Computed values

| compound | system | functional | remark | result |
|---|---|---|---|---|
| a-InGaZnO₄ | O atom (bonded to 1 In, 1 Ga and 1 Zn; 3.06 Å from the defect) at an O vacancy holding one H (charge -1; as H on metal; the missing O was bonded to 3 In and 1 Ga; nearest metals In at 1.6 Å, In at 1.8 Å, In at 2.2 Å, Zn at 3.5 Å and Ga at 3.6 Å) | HSE06 on r2SCAN geometries | such values missed their lab check; a learned potential made the glass; metals trap two of the electrons, and in HSE06 such forms are almost never as stable as charge +1; the sign means little, as η is near 1 | C_Q(¹⁷O) 5.10 MHz |
| a-InGaZnO (In:Ga:Zn = 3:1:2) | O atom (bonded to 2 In and 1 Ga at 1.81 to 2.08 Å), quenched sample no. 4, free of defects | HSE06 on r2SCAN geometries | such values missed their lab check; a learned potential made the glass | C_Q(¹⁷O) 4.59 MHz |
| amorphous In-Zn mixed oxide with a molar In-to-Zn ratio of 1:1 | O atom (bonded to 2 In and 1 Zn; 3.22 Å from the defect) at an O vacancy (charge +2; the missing O was bonded to 2 In and 2 Zn; nearest metals Zn at 2.1 Å, In at 2.3 Å, In at 2.5 Å, Zn at 3.0 Å and Zn at 3.1 Å) | DFT-r2SCAN | such values missed their lab check; a learned potential made the glass | C_Q(¹⁷O) 4.56 MHz; quadrupole asymmetry parameter η 0.40 |
| a-InGaZnO (In:Ga:Zn = 4:2:3) | O atom (bonded to 3 In and 1 Zn at 2.07 to 2.45 Å), quenched sample no. 3, free of defects | DFT-r2SCAN | such values missed their lab check; a learned potential made the glass | C_Q(¹⁷O) 4.30 MHz; quadrupole asymmetry parameter η 0.02 |
| amorphous In-Ga-Zn oxide (In:Ga:Zn = 1:3:2) | O atom (bonded to 1 In, 1 Ga and 1 Zn; 2.78 Å from the defect) at an O vacancy (charge 0; the missing O was bonded to 1 Ga and 3 Zn; nearest metals Zn at 1.4 Å, Ga at 1.6 Å, Zn at 2.0 Å, Zn at 2.0 Å and Ga at 3.1 Å) | DFT-r2SCAN | such values missed their lab check; a learned potential made the glass | C_Q(¹⁷O) 4.23 MHz; quadrupole asymmetry parameter η 0.50 |
| a-InGaZnO (In:Ga:Zn = 1:1:2) | O atom (bonded to 1 Ga and 2 Zn; to 1 Ga and 3 Zn without the defect; 3.80 Å from the defect) at interstitial H (charge +1; as a hydroxyl; nearest metals Zn at 2.3 Å, Zn at 2.6 Å, Zn at 2.6 Å, In at 2.7 Å and In at 2.8 Å) | HSE06 on r2SCAN geometries | such values missed their lab check; a learned potential made the glass | C_Q(¹⁷O) -4.85 MHz |
| a-InGaZnO (In:Ga:Zn = 5:1:3) | O atom (bonded to 2 In and 1 Zn at 2.00 to 2.05 Å), quenched sample no. 2, free of defects | LAK on r2SCAN geometries | such values missed their lab check; a learned potential made the glass; the sign means little, as η is near 1 | C_Q(¹⁷O) -3.39 MHz |
| amorphous Ga-Zn mixed oxide with a molar Ga-to-Zn ratio of 5:1 | O atom (bonded to 2 Ga and 1 Zn at 1.84 to 2.11 Å), quenched sample no. 2, free of defects | r2SCAN with semicore states | such values missed their lab check; a learned potential made the glass | C_Q(¹⁷O) 5.05 MHz |
| a-InGaZnO (In:Ga:Zn = 5:1:6) | O atom (bonded to 2 In, 1 Ga and 1 Zn at 1.88 to 2.31 Å), quenched sample no. 4, free of defects | r2SCAN with semicore states | such values missed their lab check; a learned potential made the glass | C_Q(¹⁷O) -2.43 MHz |
| amorphous In-Zn mixed oxide with a molar In-to-Zn ratio of 1:5 | O atom (bonded to 2 In and 2 Zn; 2.97 Å from the defect) at an O vacancy (charge 0; the missing O was bonded to 1 In and 3 Zn; nearest metals Zn at 1.7 Å, Zn at 1.8 Å, Zn at 2.1 Å, In at 2.2 Å and Zn at 2.9 Å) | DFT-r2SCAN | such values missed their lab check; a learned potential made the glass; it may ionize in a larger cell | C_Q(¹⁷O) 2.29 MHz; quadrupole asymmetry parameter η 0.81 |
| amorphous Ga-Zn mixed oxide with a molar Ga-to-Zn ratio of 2:1 | O atom (bonded to 1 Ga and 3 Zn at 1.90 to 2.08 Å), quenched sample no. 2, free of defects | HSE06 on r2SCAN geometries | such values missed their lab check; a learned potential made the glass; the sign means little, as η is near 1 | C_Q(¹⁷O) -2.66 MHz |
| amorphous In-Ga oxide (In:Ga = 3:1) | O atom (bonded to 4 In; 3.31 Å from the defect) at interstitial H (charge -1; as a hydroxyl; nearest metals In at 2.6 Å, In at 2.6 Å, In at 3.2 Å, Ga at 3.2 Å and In at 3.3 Å) | LAK on r2SCAN geometries | such values missed their lab check; a learned potential made the glass; it may ionize in a larger cell; metals trap two of the electrons, and in HSE06 such forms are almost never as stable as charge +1 | C_Q(¹⁷O) 2.35 MHz |
| a-InGaZnO (In:Ga:Zn = 2:1:1) | O atom (bonded to 2 In and 1 Ga; 3.17 Å from the defect) at an O vacancy (charge +2; the missing O was bonded to 2 In and 2 Zn; nearest metals Zn at 1.8 Å, Zn at 2.1 Å, In at 2.3 Å, In at 2.7 Å and Ga at 3.3 Å) | LAK on r2SCAN geometries | such values missed their lab check; a learned potential made the glass; includes a lasting rearrangement of the glass | C_Q(¹⁷O) 3.97 MHz |
| a-InGaZnO (In:Ga:Zn = 1:2:1) | O atom (bonded to 2 Ga and 1 Zn at 1.82 to 2.01 Å), quenched sample no. 1, free of defects | r2SCAN with semicore states | such values missed their lab check; a learned potential made the glass | C_Q(¹⁷O) 4.91 MHz |